Calculated properties

GGA-PBEsol run on monoclinic lutetium orthovanadate (C2/c, no. 15), Se_V defect, 1 in 4 finished: total magnetic moment per cell = 1 μ_B, largest atomic spin magnetic moment = 0.234 μ_B
GGA-PBEsol run on HfTa2Nb2, thin (0001)-oriented layer, about 10 Å thick (on the ordered crystal's own axes), with Ti for the outermost Ta finished: density of states within about 0.2 eV of the Fermi energy = 1.706 states/eV per atom, spin polarization near EF = 4.73 %, largest atomic spin magnetic moment = 0.565 μ_B